NdRh3B [No. 221] was studied in r2SCAN meta-GGA, where its total magnetization excluding 4f moments equals 0.62 μB per formula unit, its magnetization excluding 4f moments equals 0.095 T and its percentage spin polarisation at E_F without 4f moments equals -16.
Within r2SCAN+rVV10 shifted to the HSE06 gap, TlPbLaBr6 [P-31c] is found to have a photon energy hν at the 1 per micron onset of direct absorption of 4.59 eV, a calculated absorption onset relative to the band gap of 0.24 eV, a photon energy hν at the 10 per micron onset of direct absorption of 4.95 eV, a direct contribution to the absorption coefficient at 589 nm of 0.00 per μm and an ideal solar conversion efficiency of a 0.5 micron thick PV cell without phonon-assisted absorption of 0.0 %.
Within r2SCAN meta-GGA, EuP5O14 [No. 14] is found to have a convex hull distance ΔE_hull of 0.0 meV/atom, an energy of cohesion of 5.39 eV/atom and a density ρ of 3.46 g/cm3.
Zr2IBr5 [Amm2] was studied in r2SCAN+rVV10, where its electric field gradient V_zz at Zr equals -12.7 ×10²¹ V/m², its asymmetry parameter of the electric field gradient at Zr equals 0.01, its absolute value of the nuclear quadrupole coupling constant of zirconium equals 54.2 MHz, its highest pure quadrupole resonance frequency of zirconium equals 16.3 MHz, its electric field gradient V_zz at I equals 13.3 ×10²¹ V/m² and its asymmetry parameter of the electric field gradient at I equals 0.95.
Within r2SCAN meta-GGA, Nb2Zn2Al [No. 65] (remark: elastically unstable) is found to have an elastic modulus c11 of 229 GPa, an elastic modulus c12 of 109 GPa, an elastic modulus c13 of 103 GPa, an elastic modulus c22 of 258 GPa, an elastic modulus c23 of 76.3 GPa and an elastic modulus c33 of 253 GPa.
Within r2SCAN meta-GGA, V6CoIr5 [No. 12] is found to have a V 3d projected DOS at the Fermi level (states/eV per V atom) of 0.68, a Co 3d projected DOS at the Fermi level (states/eV per Co atom) of 0.43 and an Ir 5d projected DOS at the Fermi level (states/eV per Ir atom) of 0.23.
Within r2SCAN+rVV10, (NH4)2C4O4 [No. 14] is found to have an electric field gradient V_zz at N of 0.179 ×10²¹ V/m², an asymmetry parameter of the electric field gradient at N of 0.99, an absolute value of the nuclear quadrupole coupling constant of nitrogen of 0.089 MHz and a highest pure quadrupole resonance frequency of nitrogen of 0.088 MHz.
La2Ni3CuSb4 [P-4m2] was studied in r2SCAN meta-GGA, where its interband ε_2 averaged over 800–2500 nm equals 30.